Task: estimate the AMSET (on r²SCAN's bands) result for rhombohedral PbSeSr4Te4 (space group R3m, no. 160) (light: 520, lifetime: 1, gap: HSE06, bands: semilocal).
Answer: electron mobility (μe) of the cell's absorber 21.3 cm²/(V s) and hole mobility μp in the solar cell 7.0 cm²/(V s)

Q: What does AMSET (on r²SCAN's bands) give for Sb2SeS2 (space group Pnma) (light: 638, lifetime: 1, gap: HSE06, bands: semilocal)?
A: The electron mobility (μe) of the cell's absorber is 31.6 cm²/(V s) and the hole mobility μp in the solar cell is 27.1 cm²/(V s).